Formula & Case & Method & Remark & Dopant solution energy per Ga atom, β-Ga$_2$O$_3$ consumed and monoclinic ZrO$_2$ released [eV per Ga] & Δ(E$_{vac}$,near − E$_{vac}$,far) on doping (faces near to and far from the dopants) [eV] \\
\hline
vacuum-separated ZrO$_2$ (100) slab containing 6 cation planes and constructed from the non-centrosymmetric orthorhombic structure (space group Pca2_1) & polar axis along c, 1×2 supercell, clean surfaces, 2 Ga substituting for Zr in the second cation layer, 1 O vacancy, both per 51 Å² supercell & LDA on r2SCAN+rVV10 geometries & not checked against measurements; includes the doped film's leaving its phase & 0.285 & -0.01 \\